Computed values

crystal	symmetry	system	theory	remark	result
WS2	-	recoiling S atom, 2H polytype, bonded to 3 W, 150-atom cell at 0 K, at r2SCAN+rVV10's lattice, kicked along [-1 0.24 0.76 0.03], 38° from pointing at a bonded neighbour, on a line that passes 0.9 Å from the S atom 3.0 Å ahead, one trajectory after a recoil of 20.6 eV	r²SCAN molecular dynamics	-	potential energy over the perfect crystal's (at 4.07 fs) 1.59 eV; potential energy over the perfect crystal's (at 5.13 fs) 2.58 eV; potential energy over the perfect crystal's (at 8.5 fs) 6.78 eV; potential energy over the perfect crystal's (at 12.44 fs) 9.86 eV; potential energy over the perfect crystal's (at 18.28 fs) 8.58 eV; potential energy over the perfect crystal's (at 27.07 fs) 7.90 eV
InGaZnO4	-	recoiling O atom, layered, Ga/Zn-ordered structure, axes b < a < c, bonded to 3 In and 1 Zn, 182-atom cell at 0 K, kicked about 3° off [-100], 30° from pointing at a bonded neighbour, on a line that passes 1.1 Å from the In atom 1.9 Å ahead, one trajectory after a recoil of 17.2 eV	r²SCAN molecular dynamics	may be off, as a trajectory didn't conserve energy well; may depend on the k-points and the cell's size	potential energy over the perfect crystal's (at 28.41 fs) 9.02 eV; potential energy over the perfect crystal's (at 42.45 fs) 10.48 eV; potential energy over the perfect crystal's (at 62.72 fs) 12.84 eV
hexagonal silicon carbide	P63mc, hexagonal	C primary knock-on atom (PKA), polytype 4H, site: one of the inequivalent positions, coordination: 4 Si, cell: 192 atoms at 0 K, recoil direction: [-1 0.52 0.48 0.73], angle to bonded-neighbor direction: 45°, impact parameter: 0.9 Å to Si lying 4.3 Å ahead, recoil energy: 27.1 eV, one run	r²SCAN molecular dynamics	-	potential energy over the perfect crystal's (at 269.86 fs) 17.06 eV; potential energy over the perfect crystal's (at 407.57 fs) 14.93 eV
molybdenum disulphide	-	Mo primary knock-on atom (PKA), 2H stacking, CN = 6 (S), 150-atom cell, 0 K, cell parameters from r2SCAN+rVV10, launched in the [-1 0.5 0.5 0.29] direction, 24° off the nearest bond, miss distance 1.0 Å from the S atom 2.2 Å in front, one MD trajectory, 20.6 eV PKA	RPBE on r²SCAN geometries	not checked against measurements	potential energy over the perfect crystal's (at the trajectory's highest frame) 15.34 eV
cubic gallium antimonide	F-43m, cubic	Sb primary knock-on atom (PKA), single 11.9 eV recoil event, 4 Ga nearest neighbours, 144-atom supercell at 0 K, initial velocity ~3° from [111] and 68° from the vector to one of those neighbours, aimed to miss the Ga atom 4.5 Å ahead by 2.3 Å	PBEsol on r²SCAN geometries	not checked against measurements	potential energy over the perfect crystal's (at the trajectory's highest frame) 8.58 eV
cubic boron nitride	F-43m, cubic	N primary knock-on atom (PKA), single 97.2 eV recoil event, 4 B nearest neighbours, 184-atom supercell at 0 K, initial velocity ~3° from [-1-1-1] and 3° from the vector to one of those neighbours, aimed to miss the B atom 1.6 Å ahead by 0.1 Å	r²SCAN	not checked against measurements	potential energy over the perfect crystal's (at the trajectory's highest frame) 67.20 eV